First-principles data

1. tetragonal Ge2 Pd2 Sr1(105) surface [I4/mmm]: r2SCAN surface formation energy 0.9 J/m²
2. pyrite-type PdN2 [Pa-3], (100) surface: r2SCAN surface formation energy 0.5 J/m²
3. orthorhombic Al1 Co2 Gd2(011) surface [Immm]: r2SCAN surface formation energy 1.2 J/m²
4. monoclinic Se2 Te1(310) surface [C2]: r2SCAN+rVV10 surface formation energy 0.3 J/m²
5. Cs2LiTlF6 [Fm-3m], (110) surface: r2SCAN surface formation energy 0.3 J/m²
6. monoclinic Ag1 As1 In2 Se2(010) surface [Cm]: r2SCAN+rVV10 surface formation energy 0.5 J/m²
7. ilmenite-type CuVO3 [R-3], (0001) surface: r2SCAN surface formation energy 0.5 J/m²
8. triclinic (C$_4$H$_4$N$_2$)(C$_2$I$_2$) [P$\bar{1}$], (10$\bar{1}$) facet: r2SCAN+rVV10 surface formation energy 0.2 J/m²
9. zinc-blende indium phosphide(100) surface [F$\bar{4}$3m]: r2SCAN surface formation energy 1.0 J/m²; vs measured: InP (F-43m): surface energy = 0.86 J/m² (single crystal, (110) face, indentation bend fracture)
10. monoclinic Cl2 I2 Pb1(102) surface [C2/c]: r2SCAN+rVV10 (remark: perhaps lowered by a distortion) surface formation energy 0.1 J/m²
11. orthorhombic Cu1 O4 Ru1(111) surface [Pnc2]: r2SCAN surface formation energy 0.8 J/m²
12. monoclinic Ba1 Bi1 Ca1 F7(011) surface [P2$_1$/c]: r2SCAN+rVV10 surface formation energy 0.6 J/m²